Computed values

With r2SCAN+rVV10, we obtain for the reaction Si-O + H2S → Si-SH + H-O of one molecule with one Si-O bond in fluorosilicate glass (SiOF) with 7% F (modelled as Si36F8O68) (at one 1.62 Å bond picked for a low transition state, with the attacked Si bonded to 1 F and 3 O, and the leaving O to 2 Si at an angle of 122° to the bond) (remark: the glass is a bond-switching model) a zero-point energy correction to the pre-reaction complex energy (relative to the free gas and the empty glass) of 0.07 eV, a ZPE correction to the barrier measured from the separated reactants (free gas and empty glass) of -0.01 eV and a ZPE correction to the reaction energy (from the gas-phase molecule and pristine glass) of 0.14 eV.

Calculations on monoclinic P21/c Hf₀.₅Zr₀.₅O₂ with 6.25% cation-site Li doping and 4.69% of O sites vacant for charge compensation (0 GPa, Hf₁₅Zr₁₅Li₂O₆₁ quasirandom supercell, single configuration) with HSE06 (remark: not checked against measurements) yield a shortest lattice parameter of the pseudocubic cell of 5.143 Å, an intermediate pseudocubic lattice parameter of 5.160 Å and a max(apc, bpc, cpc) of 5.306 Å.